## 3C-SiC in F-43m, As on Si's site, charge +1, no free-carrier scattering, 1e20 defects/cm³
r2SCAN + T-matrix and Boltzmann transport results
remark: this method missed its lab check on dopants that give free carriers; the defect's scattering is probably a little low
avg. phonon-defect relaxation rate 1/τ_def (f = 2 THz): 0.21 ns⁻¹
avg. phonon-defect relaxation rate 1/τ_def (f = 3 THz): 1.3 ns⁻¹
avg. phonon-defect relaxation rate 1/τ_def (f = 4 THz): 6.1 ns⁻¹
avg. phonon-defect relaxation rate 1/τ_def (f = 6 THz): 110 ns⁻¹
avg. phonon-defect relaxation rate 1/τ_def (f = 8 THz): 120 ns⁻¹
avg. phonon-defect relaxation rate 1/τ_def (f = 12 THz): 49 ns⁻¹